rhombohedral AgNaF2 (space group R-3m, rhombohedral); DFT (PBEsol) (remark: doubtful); orientationally averaged effective hole mass (harmonic average) 4.828 m_0
monoclinic H4NiO2Cl2 (space group C2/m, monoclinic); rSCAN; total magnetic moment per atom 0.22 μB/atom